| Compound | Space group | System | Theory | Remark | Surface energy [J/m^2] |
|---|---|---|---|---|---|
| (110)-oriented La2IrPd surface | #225 | 7.6 Å thick | HSE06 | doubtful: it includes the strain energy of another functional's geometry | 0.9 |
| Zn3Al | P4/mmm | (110) surface, 7.8 Å film | r2SCAN | - | 1.0 |